DFT results

According to PBE0@PBE, HfSiO4 [R-3m] has a theoretical lowest direct bandgap of 6.223 eV. According to HSE06 hybrid DFT, trigonal ScGa$_{2}$AlN$_{4}$ [P3m1] (biaxial ε$_{∥}$ = +3.6%, (0001) plane) has a theoretical lowest direct bandgap of 3.115 eV.